Simulation summary

- nitrided SiO2 on Si(001), O atom (bonded to 2 Si at 1.62 to 1.64 Å with an angle of 129°; 2.8 Å from the defect's centre; 4.9 Å into the amorphous SiO2 from the interface) at a Si dangling bond (backed by three O) with added OH (charge 0; 5.4 Å into the amorphous SiO2 from the interface) in a stack: r2SCAN ΔSCF on HSE06 geometries (remark: atoms' shifts narrowly missed their lab check; one small model of the interface) core-level O 1s binding-energy shift (relative to the mean line inside the amorphous SiO2 without the defect) 0.37 eV